Computed values

1. Zr3Ba4O10 [I4/mmm]: DFT (r2SCAN) maximum polar-mode LO frequency ωLO 685 cm⁻¹
2. CoTi2O10P2 [P21/c]: r2SCAN+U and HSE06 maximum polar-mode LO frequency ωLO 1227 cm⁻¹
3. CdZnTeSe [I212121]: r2SCAN and r2SCAN+rVV10 maximum polar-mode LO frequency ωLO 218 cm⁻¹
4. Ag5SbS4 [Cmc21]: DFT (r2SCAN) maximum polar-mode LO frequency ωLO 345 cm⁻¹
5. KBO2 [R-3c]: DFT (r2SCAN) maximum polar-mode LO frequency ωLO 1513 cm⁻¹
6. Ba2P2TeO9 [P-1]: DFT (r2SCAN) maximum polar-mode LO frequency ωLO 1173 cm⁻¹
7. TiNa8As4 [Fd-3m]: DFT (r2SCAN) maximum polar-mode LO frequency ωLO 319 cm⁻¹
8. Ti2Fe2O7 [C2/m]: r2SCAN+U and HSE06 maximum polar-mode LO frequency ωLO 1027 cm⁻¹
9. Zn2Sr2O2TeS [P3m1]: DFT (r2SCAN) maximum polar-mode LO frequency ωLO 601 cm⁻¹
10. BeHg2Te3 [Cmc21]: r2SCAN and r2SCAN+rVV10 maximum polar-mode LO frequency ωLO 450 cm⁻¹
11. Ba2LaZn2TaO8 [P4/mmm]: DFT (r2SCAN) maximum polar-mode LO frequency ωLO 714 cm⁻¹
12. ZnBeGe2As4 [I-4]: DFT (r2SCAN) maximum polar-mode LO frequency ωLO 512 cm⁻¹